Computed values

According to PBEsol, the Cl_{F} defect in rock-salt LiF (1 of 27 replaced) (remark: doubtful: it includes the strain energy of another functional's geometry) has a ΔE_sub of 3.47 eV.

According to LDA, As substituting for Se in TiSnS3Se (P3m1) (1 in 4) (remark: doubtful: it includes the strain energy of another functional's geometry) has a ΔE_sub of 1.53 eV.

At the BLYP level, Br substituting for O (site 1 of 4) in Lu2TaNbO8 (P2) (1 in 16) (remark: doubtful: it includes the strain energy of another functional's geometry) shows a ΔE_sub of 5.83 eV.

According to PBE, the Cd_{Sc} defect (site 1 of 3) in N3 Sc2 Y1 (C2/m, #12) (1 of 8 replaced) has a ΔE_sub of 5.95 eV.

At the PBEsol level, Cu substituting for Mg in Cs2Mg2Br3I3 (P-6m2) (1 in 6) shows a ΔE_sub of 3.51 eV.

At the PBEsol level, the F_{O} defect in η-Zr4Pd2O (1 of 4 replaced) shows a ΔE_sub of 2.25 eV.

According to WC, Nb substituting for Ti in pyrochlore La2Ti2O7 (Fd-3m) (1 in 8) (remark: doubtful: it includes the strain energy of another functional's geometry) has a ΔE_sub of 1.79 eV.

At the PET-OMat-S (machine-learned potential) level, Br substituting for S (next to 3 Re) in MoRe3S4Te4 (R3m) (1 in 8) shows a ΔE_sub of 1.69 eV.

According to SevenNet-0 (machine-learned potential), the As_{Si} defect (site 1 of 3) in Ge1 Si5 (I-4m2, #119) (1 of 25 replaced) has a ΔE_sub of -0.10 eV.

At the MACE-MPA-0 (machine-learned potential) level, the P_{Ge} defect (site 1 of 3) in ordered Sn0.5Ge0.5 (P3m1, #156) (1 of 12 replaced) shows a ΔE_sub of 0.00 eV.

At the PBEsol level, the N_{S} defect in ordered CdS0.5Se0.5 (R3m, #160) (1 of 7 replaced) shows a ΔE_sub of 3.63 eV.

At the PBE level, the Ni_{Si} defect (next to 1 Mo, 5 Si and 4 W) in ordered W0.75Mo0.25Si2 (Pmmm, #47) (1 of 16 replaced) shows a ΔE_sub of 1.35 eV.

At the PBE level, the P_{C} defect in Nb2SC MAX phase (1 of 8 replaced) (remark: doubtful: it includes the strain energy of another functional's geometry) shows a ΔE_sub of 0.63 eV.

At the vdW-DF-cx level, the Si_{N} defect in w-BN (P63mc, #186) (1 of 18 replaced) (remark: doubtful: it includes the strain energy of another functional's geometry) shows a ΔE_sub of 11.48 eV.

At the optB86b-vdW level, the I_{Se} defect (site 3 of 3) in Ga2 In2 Se3 Te1 (P3m1, #156) (1 of 12 replaced) (remark: doubtful: it includes the strain energy of another functional's geometry) shows a ΔE_sub of 0.68 eV.

According to rev-vdW-DF2, the Zr_{Y} defect in cubic Laves phase YAl2 (1 of 8 replaced) (remark: doubtful: it includes the strain energy of another functional's geometry) has a ΔE_sub of 0.27 eV.

According to PBE, the Au_{Mg} defect (site 2 of 2) in Ge1 Mg2 O6 Si1 (R3, #146) (1 of 8 replaced) (remark: doubtful: it includes the strain energy of another functional's geometry) has a ΔE_sub of 8.13 eV.

According to PBE, the Cd_{In} defect in Al1 Ga1 In2 O6 (P-6m2, #187) (1 of 6 replaced) (remark: doubtful: it includes the strain energy of another functional's geometry) has a ΔE_sub of 2.86 eV.

At the PBE+D3(BJ) level, the Cl_{S} defect (site 3 of 3) in Mo3 S3 Se5 W1 (P3m1, #156) (1 of 9 replaced) shows a ΔE_sub of 1.26 eV.

According to PET-OMat-S (machine-learned potential), Ti substituting for Sc in Sc4Ir7Si6 (Im-3m) (1 in 8) has a ΔE_sub of 0.75 eV.

At the PBEsol level, the Ge_{Si} defect in sinoite (Si2N2O) (1 of 12 replaced) shows a ΔE_sub of 2.81 eV.

At the RPBE level, the N_{C} defect in 3C-SiC (F-43m, #216) (1 of 16 replaced) (remark: doubtful: it includes the strain energy of another functional's geometry) shows a ΔE_sub of -0.29 eV.

According to r2SCAN, the As_{P} defect in half-Heusler LiMgP (F-43m, #216) (1 of 16 replaced) has a ΔE_sub of 0.04 eV.

According to PBEsol, the Al_{Si} defect (7-fold site) in Ni1 Si4 Ti1 (R-3m, #166) (1 of 16 replaced) has a ΔE_sub of 0.36 eV.

At the PW91 level, Cl substituting for N in rock-salt TiN (Fm-3m) (1 in 16) (remark: doubtful: it includes the strain energy of another functional's geometry) shows a ΔE_sub of 3.86 eV.

According to PBE, the Ga_{Si} defect (3-fold site) in C1 Ge1 Si2 (P3m1, #156) (1 of 18 replaced) has a ΔE_sub of -1.19 eV.

At the PBE+D3 level, the Ga_{Al} defect in Al1 As1 Au1 Br1 (Cc, #9) (1 of 8 replaced) (remark: doubtful: it includes the strain energy of another functional's geometry) shows a ΔE_sub of 0.49 eV.

According to PET-OMat-S (machine-learned potential), the Pb_{Al} defect (site 2 of 2) in Al2 Ga1 In1 O6 (R3, #146) (1 of 8 replaced) has a ΔE_sub of 6.82 eV.

According to LDA, the Ge_{Al} defect in Al1 Sb1 (P3m1, #156) (1 of 18 replaced) (remark: doubtful: it includes the strain energy of another functional's geometry) has a ΔE_sub of 1.09 eV.

At the SevenNet-l3i5 (machine-learned potential) level, the Sb_{Te} defect in Cd3 S2 Te1 (Cm, #8) (1 of 6 replaced) shows a ΔE_sub of 1.24 eV.

According to LDA, Sb substituting for Ge in GeSi2O6 (C2) (1 in 4) (remark: doubtful: it includes the strain energy of another functional's geometry) has a ΔE_sub of 2.61 eV.

At the r²SCAN+rVV10 level, the Mn_{Ni} defect (site 2 of 2) in Ni1 Th1 (Pnma, #62) (1 of 16 replaced) (remark: doubtful: it includes the strain energy of another functional's geometry) shows a ΔE_sub of 1.49 eV.